Calculated properties

barium indium oxide (Ba4In2O) [I41/amd], indium-site bismuth, 1 out of 8 by DFT-r2SCAN → electronic DOS in a window of about ±0.4 eV centered on the Fermi energy 0.371 states/eV per atom
intermetallic Mg3IrCu2 [P-3m1], (10-10) facet, 7.6 Å slab by DFT-r2SCAN (remark: doubtful) → electronic DOS in a window of about ±0.2 eV centered on the Fermi energy 0.328 states/eV per atom